Computed values

crystal & space group & theory & result \\
\hline
C18H14F4I2N2S2 & P-1, no. 2 & r2SCAN+rVV10 & S 3p orbital occupancy per atom 3.8; S 3p-band center vs. VBM (occupied states) -3.16 eV; I 5p orbital occupancy per atom 4.9; I 5p-band center vs. VBM (occupied states) -1.28 eV; F 2p orbital occupancy per atom 5.2; F 2p-band center vs. VBM (occupied states) -6.31 eV \\
barium antimonate (BaSb2O6) & P-31m, no. 162 & r²SCAN & electron mass m* in the basal (ab) plane 0.40 mₑ; effective electron mass in the c direction 0.61 mₑ \\
potassium selenate (K2SeO4) & Pnma, no. 62 & r²SCAN & DOS effective mass md* of the conduction band 0.59 mₑ; effective density of states for electrons at T = 300 K 1.1e+19 cm^-3; energy separation between the two lowest conduction bands 0.84 eV; hole eff. mass 7.7 mₑ; density of states effective mass of holes 6.9 mₑ; valence band effective density of states Nv at 300 K 4.5e+20 cm^-3 \\
C7H7ClCuN & P21/c & r2SCAN+rVV10 & NN H–C separation 1.08 Å; NN N–C separation 1.34 Å; smallest carbon–carbon separation d_min 1.38 Å; NN N–Cu separation 1.97 Å; NN Cu–Cl separation 2.24 Å \\
NaTeO2Cl & P21/m, no. 11 & HSE06 & theoretical VBM–CBM gap 4.30 eV \\
Fr2K3H5 & C2/m, no. 12 & r2SCAN+SOC & spin splitting ΔEVB 0.00 meV; spin-splitting coefficient αVB 0.00 eV Å; conduction band spin-splitting energy 0.00 meV; k-linear conduction-band spin-splitting coefficient 0.00 eV Å \\
Y5AlS4 & I4/m, no. 87 & r²SCAN & interband ε2 at 3 eV 6.9; interband ε2 at 5 eV 4.7 \\
Zr5S4 & I4/m, no. 87 & r²SCAN & zirconium 4d density of states at the Fermi energy per eV per zirconium atom 1.09; sulfur 3p density of states at the Fermi energy per eV per sulfur atom 0.13 \\
SrPdZn2 & Cmcm, no. 63 & r²SCAN & B0 46 GPa \\
BiCuO(AsO4) & P-1, no. 2 & r2SCAN shifted to the HSE06 gap & direct-transition absorption onset at α = 1 × 10⁴ cm⁻¹ 3.96 eV; theoretical energy difference ΔE (absorption onset minus band gap) 0.09 eV; direct-transition absorption onset at α = 10 × 10⁴ cm⁻¹ 4.34 eV; coefficient of direct absorption for 589 nm light 0.00 per μm; ideal solar conversion efficiency of a 0.5 micron thick PV cell without phonon-assisted absorption 0.0 % \\
BaNiCuP2 & I-4m2, no. 119 & r²SCAN & interband ε2 averaged over 800–2500 nm 18 \\
PbNi2ScO6 & R3, no. 146 & r2SCAN+U & magnitude of the spin contribution to the nickel magnetic moment in the presence of SOC 1.46 μB; total spin moment (SOC included) 3.00 μB per formula unit \\
CaCdFeF6 & P42nm, no. 102 & r2SCAN+U & energy above the ground-state hull 52 meV/atom; mass per unit volume 4.14 g/cm^3 \\
CrNb2Te4 & C2/m, no. 12 & r²SCAN & B0 64 GPa \\
Ti2NH & P3m1, no. 156 & r²SCAN & interband ε2 at 3 eV 12; interband ε2 at 5 eV 5.6 \\
CaTi4O8 & P-1, no. 2 & r2SCAN+U & hole eff. mass (27° from bc-plane normal) 3.3 mₑ \\
MgNiPt2 & Cmmm, no. 65 & r²SCAN & CIELAB lightness L* 81; CIELAB a* 1; yellowness (b*) 1; colour coordinate C* (CIELAB) 2 \\
Ca5As8 & C2/m, no. 12 & r2SCAN+rVV10 & average volume per atom 25.1 Å^3/atom \\
CaFeSiO5 & C2/c, no. 15 & r2SCAN+U & hole mass 7° off [101] 3.5 mₑ; hole mass 10° off [10−1] 6.1 mₑ; hole effective mass along [010] 8.7 mₑ \\
Sr2Ag6Al3 & R-3c & r²SCAN & formation energy from the elements -0.29 eV/atom \\
AgPaI6 & C2/m & r2SCAN+rVV10 & NN Pa–I separation 2.92 Å; NN Ag–I separation 2.96 Å \\
RbAtBr2 & R-3m & r2SCAN+rVV10 & hole effective mass in the ab plane 4.1 mₑ; effective mass of holes in the c direction 1.9 mₑ \\
CdGe2Br6 & C2/m, no. 12 & r2SCAN+rVV10 & mass per unit volume 4.69 g/cm^3 \\
LiZrO(PO4) & C2/c, no. 15 & r2SCAN+SOC & electronic band gap at the r2SCAN+SOC level 4.95 eV \\
Sc3RhGa2AlGe2 & Amm2 & r²SCAN & ⟨q_Bader⟩(Sc) 1.52 e; ⟨q_Bader⟩(Rh) -2.22 e; ⟨q_Bader⟩(Ga) -0.12 e; ⟨q_Bader⟩(Al) 1.55 e; ⟨q_Bader⟩(Ge) -1.83 e \\
Ba3Zn9In2 & Immm, no. 71 & r²SCAN & electric field gradient (EFG) Vzz at indium nuclei -2.01 ×10²¹ V/m²; asymmetry parameter η of the In EFG tensor 0.91; In quadrupolar coupling constant CQ (absolute value) 37.5 MHz; maximum indium nuclear quadrupole resonance (NQR) frequency 5.81 MHz \\
K2InPuO6 & Fm-3m & r2SCAN+U & formation energy from the elements -2.18 eV/atom \\
C16H8F2N2O2 & P21/c & r2SCAN+rVV10 & effective electron mass in the b direction 2.6 mₑ; electron effective mass along [100] 16 mₑ \\
ScFe2P2 & I4/mmm, no. 139 & r²SCAN & unscreened plasma frequency 3.87 eV; square root of the mean-square Fermi velocity 3.84 ×10⁵ m/s; ρλ 14.4 ×10⁻¹⁶ Ω m²; minimum plasma energy ħω_p 3.34 eV; Drude plasma energy (maximum over directions) 4.76 eV; ρ × λ (best axis) 10.5 ×10⁻¹⁶ Ω m² \\
SrFeOSe & Cmc21, no. 36 & HSE06 & theoretical smallest direct gap 2.82 eV \\
EuBi2O4Br & P4/mmm, no. 123 & r²SCAN & NN Bi–O separation 2.24 Å; NN Eu–O separation 2.42 Å; NN Bi–Br separation 3.49 Å \\
SrAs & Pbca, no. 61 & r2SCAN+SOC & spin splitting ΔEVB 0.00 meV; spin-splitting coefficient αVB 0.00 eV Å; conduction band spin-splitting energy 0.00 meV; k-linear conduction-band spin-splitting coefficient 0.00 eV Å \\